| formula | system | method | remark | result |
|---|---|---|---|---|
| SiMe(NMe2)3 adsorbed on α-cristobalite SiO2(101) with 4.9 single silanols per nm² | intact molecule, surface coverage 0.61 nm^-2 | rev-vdW-DF2//r2SCAN+rVV10 | the same calculation in r2SCAN+rVV10 missed its lab check | adsorption energy (negative if bound) -0.94 eV |
| SiH3(NMe2) adsorbed on Si(110), with one H on each top Si atom | intact molecule, surface coverage 0.80 nm^-2 | RPBE-D3//r2SCAN+rVV10 | not checked against measurements | adsorption energy (negative if bound) -0.35 eV |
| HF on alpha-Al2O3(0001) bearing 5.1 singly coordinated OH and 5.1 bridging OH per nm² | intact molecule, surface coverage 0.73 nm^-2 | rev-vdW-DF2//r2SCAN+rVV10 | not checked against measurements; at best metastable, as a reacted form is lower in r2SCAN+rVV10 | adsorption energy (negative if bound) -0.84 eV |
| Ni(PF3)4 on Ni/Si-terminated NiSi(111) with 2.6 preadsorbed H atoms/nm² | periodic surface cell of 1.54 square nanometres | rev-vdW-DF2 | this method missed its lab check on clean surfaces | adsorption energy E_ads (negative = bound) -0.52 eV; adsorption energy relative to that on the clean surface (positive = destabilized) 0.01 eV |
| cyclo-CH2CH2CH2CH2CH2CH2 adsorption structure on Ir(211) | - | RPBE//rev-vdW-DF2 | the same calculation in rev-vdW-DF2 missed its lab check | adsorption energy E_ads (negative = bound) 0.16 eV; formation energy with CH4(g) and H2(g) as reference states 4.88 eV |
| Mo(PhEt)2 adsorbed on Mo(110) precovered with 4.6 NH per nm² | 1.75 nm² cell, PhEt: ethylbenzene | r2SCAN+rVV10//rev-vdW-DF2 | the same calculation in rev-vdW-DF2 missed its lab check on clean surfaces | adsorption energy E_ads (negative = bound) -1.33 eV; adsorption energy relative to that on the clean surface (positive = destabilized) 1.18 eV |
| Hf(OEt)4 adsorbed on bare Co(0001) | coverage 0.68 per nm², intact | r2SCAN+rVV10 | this method missed its lab check; counts from the monomer, though the vapour can be largely dimers | adsorption energy (negative if bound) -2.54 eV |
| SiH2(NMe2)2 adsorbed on amorphous HfO2 with 6.7 OH per nm² | coverage 0.84 per nm², intact | RPBE-D3//r2SCAN+rVV10 | not checked against measurements; one small patch, and a learned potential made the glass | adsorption energy (negative if bound) -1.04 eV |
| MeOH adsorbed on hydroxylated β-Ga2O3(010), with 5.8 terminal OH and 5.8 bridging OH per nm² | intact molecule, surface coverage 0.73 nm^-2 | HSE06-D3//r2SCAN+rVV10 | not checked against measurements | adsorption energy (negative if bound) -0.91 eV |
| benzene adsorbed on bare Cu(111) | intact molecule, surface coverage 1.14 nm^-2 | vdW-DF2 | the same calculation in r2SCAN+rVV10 missed its lab check | adsorption energy (negative if bound) -0.44 eV |
| SiMe3Cl adsorbed on β-Si3N4(0001) with 6.0 OH and 6.0 NH per nm² | intact molecule, surface coverage 0.67 nm^-2 | HSE06-D3//r2SCAN+rVV10 | not checked against measurements; the surface is metastable, as it has a lower form | adsorption energy (negative if bound) -0.51 eV |
| H2 adsorbed on Ru(0001) with a precoverage of 9.8 CO nm⁻² | periodic surface cell of 1.02 square nanometres | rev-vdW-DF2 | this method missed its lab check on clean surfaces | adsorption energy E_ads (negative = bound) -0.40 eV |
| atomic S adsorbed on bare W(110) | coverage 0.88 per nm² | RPBE | the same calculation in r2SCAN+rVV10 missed its lab check | adsorption energy (negative if bound) -5.81 eV |
| clean anatase TiO2(001) with adsorbed TiCl4 | intact molecule, surface coverage 0.78 nm^-2 | HSE06-D3//r2SCAN+rVV10 | not checked against measurements; partly dissociated, with a bond stretched by over 18%; the real surface's reconstruction is left out; at best metastable, as a reacted form is lower in r2SCAN+rVV10; a bond of the surface opens | adsorption energy (negative if bound) -3.92 eV |
| hexafluorobutadiene adsorbed on bare Ni(111) | intact molecule, surface coverage 1.20 nm^-2 | rev-vdW-DF2 | the same calculation in r2SCAN+rVV10 missed its lab check | adsorption energy (negative if bound) -1.75 eV |
| H adatom on a bare ZrN(100) slab | areal density of adsorbates: 0.73 nm⁻² | vdW-DF2 | the same calculation in r2SCAN+rVV10 missed its lab check | adsorption energy (negative if bound) -2.79 eV; adsorption energy referenced to half a gas-phase H2 molecule -0.35 eV |